CaGa2P2 in P63/mmc / r2SCAN meta-GGA / electronic dielectric permittivity ε_el (r2SCAN meta-GGA) 10.42
BiCuP₂S₆ in R3̄ / r2SCAN meta-GGA / electronic dielectric permittivity ε_el (r2SCAN meta-GGA) 7.17
BiScSe₃ in P2₁/m / r2SCAN meta-GGA / electronic dielectric permittivity ε_el (r2SCAN meta-GGA) 10.15
ZrGe2O6 in P-31m / r2SCAN meta-GGA / electronic dielectric permittivity ε_el (r2SCAN meta-GGA) 4.28
CuVO₃ in C2/c / r2SCAN meta-GGA / electronic dielectric permittivity ε_el (r2SCAN meta-GGA) 8.46
CuAl₅S₈ in F4̄3m / r2SCAN meta-GGA / electronic dielectric permittivity ε_el (r2SCAN meta-GGA) 6.13
Zn₃BeS₄ in R3m / r2SCAN meta-GGA / electronic dielectric permittivity ε_el (r2SCAN meta-GGA) 5.30
Cu₂AlBSe₄ in I4̄ / r2SCAN meta-GGA / electronic dielectric permittivity ε_el (r2SCAN meta-GGA) 7.83
Rb₂Pt(CN)₄ in Imma / r2SCAN meta-GGA / electronic dielectric permittivity ε_el (r2SCAN meta-GGA) 2.69
Li3BN2 in P42/mnm / r2SCAN meta-GGA / electronic dielectric permittivity ε_el (r2SCAN meta-GGA) 3.64
Sr₂CaTi₃O₉ in P4/mmm / r2SCAN meta-GGA / electronic dielectric permittivity ε_el (r2SCAN meta-GGA) 5.60
AgHgS in C2/m / r2SCAN meta-GGA / electronic dielectric permittivity ε_el (r2SCAN meta-GGA) 8.35
Y₃BiS₆ in P2₁/m / r2SCAN meta-GGA / electronic dielectric permittivity ε_el (r2SCAN meta-GGA) 7.54
half-Heusler TiPdSn / r2SCAN meta-GGA / electronic dielectric permittivity ε_el (r2SCAN meta-GGA) 21.50
ordered Ga₀.₅Al₀.₅Sb in R3m / r2SCAN meta-GGA / electronic dielectric permittivity ε_el (r2SCAN meta-GGA) 12.69
ilmenite-type ZnTiO₃ / r2SCAN meta-GGA / electronic dielectric permittivity ε_el (r2SCAN meta-GGA) 5.27
Ag2HgSiTe2S2 in C2 / r2SCAN meta-GGA / electronic dielectric permittivity ε_el (r2SCAN meta-GGA) 8.84
BaCaSn in Pnma / r2SCAN meta-GGA / electronic dielectric permittivity ε_el (r2SCAN meta-GGA) 14.15
Cu₂CdSiTeSe₃ in Cm / r2SCAN meta-GGA / electronic dielectric permittivity ε_el (r2SCAN meta-GGA) 9.07
Ag₃Ge₅P₆ in I4̄3m / r2SCAN meta-GGA / electronic dielectric permittivity ε_el (r2SCAN meta-GGA) 15.92
Aurivillius-phase SrBi₂Ta₂O₉ in Cmc2₁ / r2SCAN meta-GGA / electronic dielectric permittivity ε_el (r2SCAN meta-GGA) 5.18; vs measured: electronic permittivity = 5.3
pyrochlore Nd₂Hf₂O₇ / r2SCAN meta-GGA / electronic dielectric permittivity ε_el (r2SCAN meta-GGA) 4.28
CdIn₂F₄ in I4/mmm / r2SCAN meta-GGA / electronic dielectric permittivity ε_el (r2SCAN meta-GGA) 4.02
ordered Mg₀.₂₅Zn₀.₇₅O in Cm / r2SCAN meta-GGA / electronic dielectric permittivity ε_el (r2SCAN meta-GGA) 3.81
C₄N₆ in Cmce / r2SCAN meta-GGA / electronic dielectric permittivity ε_el (r2SCAN meta-GGA) 2.85
AgMoO₂(AsO₄) in Pnma / r2SCAN meta-GGA / electronic dielectric permittivity ε_el (r2SCAN meta-GGA) 4.51
Sr₂MgGe₂O₇ in P4̄2₁m / r2SCAN meta-GGA / electronic dielectric permittivity ε_el (r2SCAN meta-GGA) 2.91
MgAs₄ in P4₁2₁2 / r2SCAN meta-GGA / electronic dielectric permittivity ε_el (r2SCAN meta-GGA) 11.38
Ag₂MgGeTe₄ in I4̄2m / r2SCAN meta-GGA / electronic dielectric permittivity ε_el (r2SCAN meta-GGA) 10.27
SrGa₂Se₄ in Cccm / r2SCAN meta-GGA / electronic dielectric permittivity ε_el (r2SCAN meta-GGA) 5.81
CdIn₂SiN₄ in I4̄2m / r2SCAN meta-GGA / electronic dielectric permittivity ε_el (r2SCAN meta-GGA) 6.35
Cd₆SiTe₈ in F4̄3m / r2SCAN meta-GGA / electronic dielectric permittivity ε_el (r2SCAN meta-GGA) 8.24